Computed values

formula, space group, method, DOS near E_F (about ±0.4 eV) [states/eV per atom], spin polarisation near the Fermi level [%], highest spin magnetic moment among all atomic sites [μ_B]
FeNi7Pt4, "P-1, No. 2", r²SCAN, 0.869, -62.66, 3.300